Simulation summary

compound	case	method	result
layered hexagonal (held flat) AlN with Ca on 4.17% of the cation sites and Sn on 4.17% of the cation sites	stress-free, one quasi-random Al44Ca2Sn2N48 cell	r²SCAN+rVV10	effective coordination of Al atoms 4.6; mean interatomic distance from Al to its bonded neighbors 1.952 Å; effective coordination of Ca atoms 5.0; mean interatomic distance from Ca to its bonded neighbors 2.212 Å; effective coordination of Sn atoms 4.9; mean interatomic distance from Sn to its bonded neighbors 2.082 Å
AlN, layered hexagonal, buckling suppressed by constraint, Y dopant on 33.3% of cation sites	clamped to the wurtzite phase's (0001) plane at +3% biaxial strain, one quasi-random Al32Y16N48 cell	r²SCAN+rVV10	effective coordination of Al atoms 3.7; mean interatomic distance from Al to its bonded neighbors 1.924 Å; effective coordination of Y atoms 4.5; mean interatomic distance from Y to its bonded neighbors 2.228 Å; effective coordination of N atoms 3.4; mean interatomic distance from N to its bonded neighbors 1.977 Å
sphalerite-structure Al0.75Sc0.25N:(Zn,Zr) with 8.33 at.% Zn and 8.33 at.% Zr relative to all cations	stress-free, one quasi-random Al28Sc12Zr4Zn4N48 cell	r²SCAN+rVV10	effective coordination of Al atoms 4.0; mean interatomic distance from Al to its bonded neighbors 1.911 Å; effective coordination of Sc atoms 4.0; mean interatomic distance from Sc to its bonded neighbors 2.070 Å; effective coordination of Zn atoms 3.9; mean interatomic distance from Zn to its bonded neighbors 2.044 Å
sphalerite-structure AlN:(Zn,Sn) with 8.33 at.% Zn and 8.33 at.% Sn relative to all cations	stress-free, one quasi-random Al40Zn4Sn4N48 cell	r²SCAN+rVV10	effective coordination of Al atoms 4.0; mean interatomic distance from Al to its bonded neighbors 1.894 Å; effective coordination of Sn atoms 4.0; mean interatomic distance from Sn to its bonded neighbors 2.044 Å; effective coordination of Zn atoms 4.0; mean interatomic distance from Zn to its bonded neighbors 2.027 Å
(Al, Mo):HfO2, antipolar orthorhombic Pbca, Al/(all cations) = 6.25%, Mo/(all cations) = 3.12%	stress-free, one quasi-random Hf29Al2MoO64 cell	r²SCAN+rVV10	effective coordination of Al atoms 5.4; mean interatomic distance from Al to its bonded neighbors 1.964 Å; effective coordination of Hf atoms 6.8; mean interatomic distance from Hf to its bonded neighbors 2.130 Å; effective coordination of Mo atoms 6.2; mean interatomic distance from Mo to its bonded neighbors 1.960 Å
Mg+Ge co-substituted rocksalt AlN (cation-site fractions: 8.33% Mg, 8.33% Ge)	stress-free, one quasi-random Al40Mg4Ge4N48 cell	r²SCAN+rVV10	effective coordination of Al atoms 6.0; mean interatomic distance from Al to its bonded neighbors 2.025 Å; effective coordination of Ge atoms 5.9; mean interatomic distance from Ge to its bonded neighbors 2.006 Å; effective coordination of Mg atoms 6.0; mean interatomic distance from Mg to its bonded neighbors 2.111 Å
layered hexagonal (held flat) AlN with Ca on 6.25% of the cation sites and compensating vacancies on 2.08% of the N sites	stress-free, one quasi-random Al45Ca3N47 cell	r²SCAN+rVV10	effective coordination of Al atoms 4.5; mean interatomic distance from Al to its bonded neighbors 1.947 Å; effective coordination of Ca atoms 4.6; mean interatomic distance from Ca to its bonded neighbors 2.219 Å; effective coordination of N atoms 4.5; mean interatomic distance from N to its bonded neighbors 1.953 Å
AlN:Zn,Si (16.7 and 16.7 cat%, respectively), layered hexagonal structure with the layers fixed flat	clamped to the wurtzite phase's (0001) plane at -3% biaxial strain, one quasi-random Al32Zn8Si8N48 cell	r²SCAN+rVV10	effective coordination of Al atoms 3.3; mean interatomic distance from Al to its bonded neighbors 1.786 Å; effective coordination of Zn atoms 3.2; mean interatomic distance from Zn to its bonded neighbors 1.885 Å; effective coordination of Si atoms 3.3; mean interatomic distance from Si to its bonded neighbors 1.676 Å